First-principles data

Within RPBE+U, Pr2NiTiO6 (space group No. 225) (at 12 GPa) is found to have a net moment of 0.60 μB per atom.
Within DFT-PBEsol, Li3Zn2Bi2 (space group No. 12) is found to have a density of 6.851 g/cm³, a mean distance to the nearest neighbour of 2.719 Å, a lattice constant a of 9.660 Å, a lattice constant b of 4.423 Å, a lattice constant c of 6.520 Å and a β of the conventional cell of 97.68 °.
Within optB88-vdW, Ga2AlN3 (space group No. 156) (P3m1-type order, 33% pairs of dissimilar atoms) (remark: doubtful: it includes the strain energy of another functional's geometry) is found to have an energy relative to the P3m1 order with 17% unlike pairs of -0.168 meV/atom.
Within DFT-PBE, CdZn2Te3 (space group No. 20) ((100) in-plane biaxial strain of +2.25%) is found to have a hole mass (harmonic mean over directions) of 0.151 m_e, an energy relative to the unstrained cell of 4.676 meV/atom and a mean in-plane stress, positive in tension of 1.087 GPa.